Computed values

| compound | symmetry | case | theory | remark | result | measured |
|---|---|---|---|---|---|---|
| In2AlSb3 | Cmc21 | Ge_Al, on 1 of 4 sublattice sites | vdW-DF2 | - | N(E) within ~0.4 eV of EF 0.361 states/eV per atom | - |
| SrNi4Ga2 | I4/mcm | - | HSE | doubtful: it includes the strain energy of another functional's geometry | heat of formation -0.29 eV per atom | - |
| Pb4SnSe3Te2 | I4mm | - | r²SCAN | - | cell volume per atom 31.5 Å³/atom | - |
| PdTl6 | P4/mmm | - | r²SCAN | - | cell volume per atom 27.9 Å³/atom | - |
| ordered HfS0.5Te1.5 | Pm | P_Te (site 2 of 3), on 1 of 12 sublattice sites | rVV10 | - | energy of substitution 0.61 eV | - |
| Ag5Cu4(100) surface | Fmm2 | d_slab = 7.8 Å | LDA | doubtful: it includes the strain energy of another functional's geometry | γ_surf 1.70 J/m^2 | - |
| FeCoPdNi | P4mm | - | vdW-DF2 | - | N(E) within ~0.4 eV of EF 1.094 states/eV per atom; near-EF spin polarization -63.16 %; largest local magnetic moment (spin contribution) 2.640 Bohr magnetons | - |
| Cd5HgSe4Te2 | Cm | neutral Se-on-Te antisite (next to 4 Cd), 36-atom cell | HSE | - | average outward displacement of the defect's nearest neighbors -0.131 Å; maximum host-atom displacement 0.152 Å | - |
| Zr3O | P6322 | - | optB88-vdW | - | N(E) within ~0.4 eV of EF 0.723 states/eV per atom | - |
| Cd2Si2P3As | C2 | - | r²SCAN | - | electron effective mass 0.34 m₀ | - |
| K2PtSb2 | Cmcm | (100) surface, 13.8 Å film | r²SCAN | - | average nearest-neighbor distance ⟨dNN⟩ 2.951 Å; film thickness (nucleus to nucleus) 13.02 Å; minimum nearest-neighbour distance 2.644 Å | - |
| HfAu4Ga | - | film, in (100) orientation,, thickness ≈ 7 Å, indexed as {110} in the underlying tetragonal cell, Pd substituted for the outermost Au | HSE | - | N(E) within ~0.2 eV of EF 0.380 states/eV per atom | - |
| Ni3In | I4/mmm | - | r²SCAN | doubtful: the average over energy may be far from the value at the Fermi level itself, and can even change the other way | N(E) within ~0.2 eV of EF 1.359 states/eV per atom | - |
| TaOsSb | F-43m | - | OFR2 | - | reciprocal of the direction-averaged inverse hole effective mass 0.559 m₀ | - |
| IrRh2In4 | - | film, in (10-11) orientation,, approximately 8 Å thick, indexed in the ordered unit cell, with Pb on the outermost In sites | r²SCAN | - | calculated energy band gap 0.00 eV | - |
| SiO2 | P1 | Nb substituting for Si (site 2 of 4), 5% Nb | HSE | - | calculated widest DOS gap near the Fermi level EF 3.943 eV; calculated HOMO-LUMO energy gap ΔEHL 2.756 eV; net spin magnetic moment per cell 1 Bohr magnetons | undoped SiO2 (phase not stated): band gap = 9.0 eV (300 K) |
| LiSr3NbO6 | R-3c | Pt_Li, on 1 of 4 sublattice sites | SevenNet-0 (machine-learned potential) | - | energy of substitution 4.04 eV | - |
| Y2BiTe(11-20) surface | R-3m | d_slab = 4.4 Å | HSE | - | calculated energy band gap 0.00 eV | - |
| HfZr6N7 | C2/m | V_N^0 (site 4 of 4), 28 atoms per supercell | r2SCAN+D3(BJ)-ATM+SOC | - | N(E) within ~0.4 eV of EF 0.324 states/eV per atom | - |
| Y2Pd6Sb3 | P31m | Sn_Sb, on 1 of 9 sublattice sites | BLYP | - | N(E) within ~0.4 eV of EF 0.444 states/eV per atom | - |
| CsHSe | R3m | H_i^0, 36-atom host supercell, chemical potentials taken from the elemental phases | GGA-PBEsol | - | defect formation enthalpy ΔHf 1.31 eV | - |
| YbTaO4(010) surface | P2/c | d_slab = 16.0 Å | GGA-PBEsol | 4f levels left out | calculated direct band gap 4.190 eV | - |
| BaCaZnSe3 | Cmcm | V_Se^0 (6-fold site), 36-atom host supercell, chemical potentials taken from the elemental phases | GGA-PBEsol | - | defect formation enthalpy ΔHf 3.51 eV | - |
| Y2ScIn2 | P4/mbm | - | r2SCAN+D3(BJ) | - | cell volume per atom 27.0 Å³/atom | - |